orthorhombic CsZnCmS₃ (No. 63)
functional: r2SCAN+rVV10
a-axis hole mass mh,a: 0.77 m_e
mh* (∥ b): 6.3 m_e
hole mass parallel to the c-axis: 9.0 m_e

cubic TaWMoMn (No. 216)
functional: r2SCAN meta-GGA
atomic volume: 15 Å3/atom

hexagonal ScNiPtGa (No. 187)
functional: r2SCAN meta-GGA
average Bader volume per Sc atom: 10.5 Å³
average Bader volume per Ni atom: 15.2 Å³
average Bader volume per Pt atom: 22.9 Å³
average Bader volume per Ga atom: 14.3 Å³

orthorhombic Cs₂VI₅ (No. 42)
functional: r2SCAN+U+rVV10
electron effective mass along a: 18 m_e

monoclinic C₁₃H₁₅Cl₂NO (No. 4)
functional: r2SCAN+rVV10
DOS effective mass md* of the conduction band: 8.6 m_e
300 K effective density of conduction-band states NC: 6.3e+20 per cm³
energy offset of the second conduction band from the first: 0.00 eV
hole effective mass mp*: 3.7 m_e
valence-band density-of-states effective mass: 8.6 m_e
effective density of states in the valence band at 300 K: 6.3e+20 per cm³

monoclinic Li₂AlRhO₄ (No. 12)
functional: r2SCAN shifted to the HSE06 gap
refractive index (589 nm, nearly ⊥ bc plane): 1.96
index of refraction for b-polarized light (589 nm): 2.12
n(589 nm) at 7° from c: 2.18

monoclinic TlS₂AtO₈ (No. 12)
functional: r2SCAN meta-GGA
Tl-site Vzz: -6.64 ×10²¹ V/m²
asymmetry parameter of the electric field gradient at Tl: 0.29
S-site Vzz: -5.29 ×10²¹ V/m²
asymmetry parameter of the electric field gradient at S: 0.43
S quadrupolar coupling magnitude: 8.87 MHz
highest NQR transition frequency for S: 4.57 MHz

monoclinic Tl₃Mo₁₀O₃₀ (No. 12)
functional: r2SCAN+U
Tl 6s electron count per atom (filled states): 1.9
occupied Tl 6s band centre relative to EF: -4.07 eV
Tl 6p electron count per atom (filled states): 0.4
occupied Tl 6p band centre relative to EF: -5.16 eV
Mo 4d electron count per atom (filled states): 3.4
occupied Mo 4d band centre relative to EF: -6.13 eV

monoclinic Ba₂Zn(PO₄)₂ (No. 12)
functional: r2SCAN meta-GGA
nearest-neighbour P–O distance: 1.52 Å
nearest-neighbour Zn–O distance: 1.99 Å
nearest-neighbour Ba–O distance: 2.64 Å

monoclinic Mn₄SiO₄(TeO₃)Cl₂ (No. 11)
functional: r2SCAN+U+rVV10
46 component of the elastic stiffness tensor in Voigt notation: 0.9 GPa

tetragonal HfGeMoO₆ (No. 102)
functional: r2SCAN+U
Ge quadrupolar coupling magnitude: 8.29 MHz
highest NQR transition frequency for Ge: 1.38 MHz
Mo-site Vzz: -17.5 ×10²¹ V/m²
asymmetry parameter of the electric field gradient at Mo: 0.69
Mo quadrupolar coupling magnitude: 9.31 MHz
highest NQR transition frequency for Mo: 2.59 MHz

orthorhombic MoNi₄Ru (No. 63)
functional: r2SCAN meta-GGA
magnetic moment: 0.1 Bohr magnetons per atom

TiNb6Ga (Amm2)
functional: r2SCAN meta-GGA
nearest-neighbour Ti–Nb distance: 2.80 Å
nearest-neighbour Nb–Nb distance: 2.81 Å
nearest-neighbour Ti–Ga distance: 2.84 Å

orthorhombic TiV₅Ru₆ (No. 71)
functional: r2SCAN meta-GGA
electronic density of states at the Fermi level N(EF): 0.86 per eV per atom

monoclinic Na₃Sr₂NbSe₆ (No. 12)
functional: r2SCAN+rVV10 shifted to the HSE06 gap
refractive index in the long-wavelength limit: 2.74
ion-clamped dielectric constant: 7.51
index of refraction at 589 nm: 3.21
long-wavelength birefringence: 0.103
birefringence (λ = 589 nm): 0.489
photon energy at which the direct absorption coefficient reaches 1 μm⁻¹: 1.60 eV

hexagonal ScZr₅Ga₃ (No. 193)
functional: r2SCAN meta-GGA
spontaneous magnetization: 0.078 T
spin polarization at EF: 12 %

hexagonal Y₃Mg₃PtCuGa (No. 174)
functional: r2SCAN meta-GGA
real part of the dielectric constant at a wavelength of 633 nm: -4.3
imaginary part of the dielectric function at 633 nm: 20

monoclinic In₂Cr₂TiS₆ (No. 12)
functional: r2SCAN shifted to the HSE06 gap
refractive index in the long-wavelength limit: 3.47
ion-clamped dielectric constant: 12.0
index of refraction at 589 nm: 4.27
long-wavelength birefringence: 0.184
birefringence (λ = 589 nm): 0.577
photon energy at which the direct absorption coefficient reaches 1 μm⁻¹: 1.08 eV

monoclinic Cs₂OsH₇ (No. 15)
functional: r2SCAN meta-GGA
enthalpy of formation: -0.2 eV atom⁻¹

monoclinic La₁₂Ru₂Pt₅ (No. 12)
functional: r2SCAN meta-GGA
average QTAIM charge of La: 1.18 e
average QTAIM charge of Ru: -1.71 e
average QTAIM charge of Pt: -2.14 e

tetragonal Cs₂IrBr₄Cl₂ (No. 139)
functional: HSE06 hybrid DFT
calculated band gap Eg: 1.1 eV

triclinic C₂₀H₂₀Cl₄CuN₁₄ (No. 2)
functional: r2SCAN+rVV10
spontaneous magnetization: 0.018 T

cubic FeRhIrZn (No. 216)
functional: r2SCAN meta-GGA
color coordinate L*: 82
redness (a*): 0.00
color parameter b*: -2
C* value in CIELAB color space: 2

Tl4CdU3O12 (Im-3m)
functional: r2SCAN shifted to the HSE06 gap
photon energy at which the direct absorption coefficient reaches 10 μm⁻¹: 3.61 eV
direct optical absorption coefficient α at λ = 589 nm: 0.00 per μm
theoretical maximum power conversion efficiency of a 0.5 μm thick solar cell from direct absorption: 1.9 %

La2AuAs (Cmcm)
functional: r2SCAN+rVV10
reflection dip wavelength λ_dip: 620 nm
R at the reflectance dip: 30 %

C14 YMg2 (P63/mmc)
functional: r2SCAN meta-GGA
real part of the dielectric constant at a wavelength of 633 nm: -3.1
imaginary part of the dielectric function at 633 nm: 9.1

orthorhombic RbCuPuS₃ (No. 63)
functional: r2SCAN+rVV10
me*: 7.50 m_e

triclinic Ba₂As₆O₁₁ (No. 2)
functional: r2SCAN meta-GGA
electron eff. mass (9° off the (100) normal): 1.7 m_e
electron effective mass in a direction tilted 2 degrees from the c axis: 4.8 m_e
me* (⊥ ac): 49 m_e

orthorhombic Ba₃Mg₃Al₈ (No. 71)
functional: r2SCAN meta-GGA
absorptive part of the interband relative permittivity at 3 eV: 15
absorptive part of the interband relative permittivity at 5 eV: 3.4

monoclinic iron oxyfluoride (No. 14)
functional: r2SCAN+U shifted to the HSE06 gap
photon energy at which the direct absorption coefficient reaches 1 μm⁻¹: 3.94 eV
calculated E_onset − Eg: 0.04 eV
photon energy at which the direct absorption coefficient reaches 10 μm⁻¹: 4.06 eV
direct optical absorption coefficient α at λ = 589 nm: 0.00 per μm
theoretical maximum power conversion efficiency of a 0.5 μm thick solar cell from direct absorption: 0.1 %

Ba2AgAs3 (Fmmm)
functional: r2SCAN+rVV10
bare intraband plasma frequency ħω_p: 2.46 eV
smallest principal Drude plasma energy ħω_p: 1.25 eV
energy of the lowest plasmon mode: 10.67 eV
solar absorptance αs (opaque): 60 %
T_lum (film thickness 10 nm): 34 %
spectral width of the indefinite-permittivity range: 0.06 eV

monoclinic La₂InGaO₆ (No. 14)
functional: r2SCAN meta-GGA
La-site Vzz: -12.6 ×10²¹ V/m²
asymmetry parameter of the electric field gradient at La: 0.16
La quadrupolar coupling magnitude: 62.6 MHz
highest NQR transition frequency for La: 13.4 MHz
In-site Vzz: 1.27 ×10²¹ V/m²
asymmetry parameter of the electric field gradient at In: 0.95